Computed values

With r2SCAN meta-GGA, we obtain for Ag<sub>2</sub>PdS (Cmcm, #63) a volume per atom of 17.4 Å3/atom. With DFT (PBEsol), we obtain for Ru<sub>4</sub>VSc<sub>3</sub> (R-3m, #166) a volume per atom of 15.1 Å3/atom.